First-principles data

Within transition-state theory on RPBE//r2SCAN+rVV10, the etch step (*O)Si(OH)3 + H2O(g) → *OH + Si(OH)4(g) (H2O breaking the last Si-O back bond, with a neighbouring group of the surface as the proton's relay; once the site has reacted with 2 H2O) on α-quartz SiO2(10-10) with 7.6 vicinal silanols per nm² (1.31 nm² cell) (remark: r2SCAN+rVV10 missed its lab check on barriers) is found to have a log10(r/s⁻¹) for barrier crossing per vacant site from the gas at 1 Torr and 25 °C of -27.0, a log10(r/s⁻¹) for barrier crossing per vacant site from the gas at 1 Torr and 250 °C of -14.9, a log10(r/s⁻¹) for barrier crossing per vacant site from the gas at 1 Torr and 600 °C of -8.4, a decadic logarithm of the barrier-crossing rate constant in s⁻¹ from the adsorbed state at 25 °C of -20.6, a decadic logarithm of the barrier-crossing rate constant in s⁻¹ from the adsorbed state at 250 °C of -6.4 and a decadic logarithm of the barrier-crossing rate constant in s⁻¹ from the adsorbed state at 600 °C of 1.1.

The etch step COF2(g) → COF (on 1 Ge) + F (on 1 Ge) (COF2 breaking its C-F bond) on bare Ge(111), with adatoms and rest atoms (2×2) (1.66 nm² cell) was studied in transition-state theory on RPBE//r2SCAN+rVV10 (remark: not checked against measurements; other bonds change too), where its log10(r/s⁻¹) for barrier crossing per vacant site from the gas at 1 Torr and 25 °C equals -8.1, its log10(r/s⁻¹) for barrier crossing per vacant site from the gas at 1 Torr and 250 °C equals -4.1 and its log10(r/s⁻¹) for barrier crossing per vacant site from the gas at 1 Torr and 600 °C equals -1.6.

Within transition-state theory on RPBE//r2SCAN+rVV10, the reaction N-SiH2(NMe2)* + NH3 → N-SiH2(NH2)* + HNMe2 (co-reactant's ligand exchange; following N-H* + SiH2(NMe2)2 → N-SiH2(NMe2)* + HNMe2; the grafted Si is bonded to one NH of the surface) on β-Si₃N₄(0001) slab with 6.0 NH₂ and 6.0 NH surface sites per nm² (simulation cell of area 1.50 nm²) (remark: r2SCAN+rVV10 missed its lab check on barriers) is found to have a log10(r/s⁻¹) per free site from the gas at 1 Torr and 100 °C of -18.3, a log10(r/s⁻¹) per free site from the gas at 1 Torr and 200 °C of -13.9, a log10(r/s⁻¹) per free site from the gas at 1 Torr and 300 °C of -11.1 and a log10(r/s⁻¹) per free site from the gas at 1 Torr and 400 °C of -9.0.